| compound | space group | theory | remark | energy of mixing ΔE_mix (reference states: MgCd₃S₃Se and MgCd₃Te₃Se, both in space group Pm) [meV/atom] |
|---|---|---|---|---|
| monoclinic MgCd₃TeS₂Se | Pm, No. 6 | r2SCANh+SOC | doubtful: it includes the strain energy of another functional's geometry | 22.06 |